amorphous InGaZnO4 with a low mass density of 4.75 g cm⁻³, In atom (bonded to 5 O and 1 H; to 6 O without the defect; 2.00 Å from the defect) at an O vacancy holding two H (charge 0; as two H on metals; the missing O was bonded to 2 In, 1 Ga and 1 Zn; nearest metals Zn at 2.0 Å, Ga at 2.4 Å, In at 2.5 Å, In at 2.5 Å and Ga at 3.3 Å) by HSE06 on r2SCAN geometries (remark: such values missed their lab check, which had only other elements; a learned potential made the glass) => quadrupole coupling C_Q of ¹¹⁵In -196 MHz